Computed values

HISS predicts that the Vac_Al-Sc_Al associate in 2H-aluminium nitride (net spin 2 μB at charge +1 and 3 μB at charge 0, in a metastable form at charge 0) (remark: the spin is unsure; may be a broken-symmetry spin state; the pair isn't bound at some charges; this method missed its lab check) has a (0/1+) donor level above the valence band of 1.60 eV and a (0/1+) donor level below the conduction band of 5.02 eV.

DFT-r2SCAN predicts that the O_i-Vac_Si associate in zinc-blende Si0.5Ge0.5 (an ordered alloy, net spin 0 μB at charge 0 and 1 μB at charge -1) (remark: the same atoms are lower as another defect; this method missed its lab check) has a (1−/0) acceptor level above the valence band of 0.33 eV and a (1−/0) acceptor level below the conduction band of 0.45 eV.

DFT-r2SCAN gives the H_i-Vac_O associate in low quartz (silicon(IV) oxide) (net spin 1 μB at charge 0 and 0 μB at charge -1, in a metastable form at charge 0) (remark: one charge is never the lowest (negative U); this method missed its lab check) a (1−/0) acceptor level above the valence band of 4.35 eV and a (1−/0) acceptor level below the conduction band of 2.26 eV.

DD-r2SCAN gives the P_Si-P_C associate in 4H-carborundum (on the hexagonal site of C and the quasi-cubic site of Si, net spin 1 μB at charge +1 and 0 μB at charge 0) (remark: one charge is never the lowest (negative U)) a (0/1+) donor level above the valence band of 2.64 eV and a (0/1+) donor level below the conduction band of 0.86 eV.

r2SCAN+rVV10+SOC predicts that OH on S's site in free-standing monolayer SnS (puckered) (remark: an unsure charge correction; such values missed their lab check) has a (2−/1−) double acceptor level above the valence band of 2.54 eV, a (2−/1−) double acceptor level below the conduction band of -0.76 eV and a charge-state transition energy E(-1/-2) on the absolute vacuum scale of -2.42 eV.

DFT-r2SCAN predicts that the Vac_Se-Vac_Se associate in sphalerite zinc monoselenide (in its lowest form at each charge) (remark: not checked against measurements) has a (0/2+) transition level above the valence band of 1.04 eV, a pressure coefficient of the (+2/0) transition level relative to the valence band maximum of -92 meV/GPa and a d[E_C − ε(+2/0)]/dP of 158 meV/GPa.

HSE06 + a hydrogenic model with r2SCAN's band mass gives the point defect C_As in ordered In0.25Al0.75As [#215] (an ordered alloy) (remark: not checked against measurements) a (1−/0) acceptor level above the valence band of 0.09 eV and a (1−/0) acceptor level below the conduction band of 2.07 eV.

DFT-HSE06 gives Ti on W's site in free-standing monolayer WSe2 (2H) under 2% biaxial compression (remark: such values missed their lab check) a (0/1+) donor level above the valence band of -0.11 eV, a (0/1+) donor level below the conduction band of 2.26 eV, a charge-state transition energy E(+1/0) on the absolute vacuum scale of -5.51 eV, a (1−/0) acceptor level above the valence band of 0.72 eV, a (1−/0) acceptor level below the conduction band of 1.43 eV and a charge-state transition energy E(0/-1) on the absolute vacuum scale of -4.68 eV.